First-principles data

[r²SCAN] amorphous InGaZnO4 of low density (5.24 g/cm³), Ga atom (bonded to 5 O; 3.96 Å from the defect) at an O vacancy (charge 0; the missing O was bonded to 1 In, 1 Ga and 1 Zn; nearest metals Ga at 1.5 Å, In at 1.9 Å, Zn at 3.0 Å, Zn at 3.4 Å and Zn at 3.7 Å) (remark: not checked against measurements; a learned potential made the glass; with the core hole its sign may differ): initial-state Ga 1s binding energy relative to the average for gallium in the defect-free film = 0.17 eV, Ga 1s binding energy shift in the initial-state approximation, relative to the same atom without the defect = 0.08 eV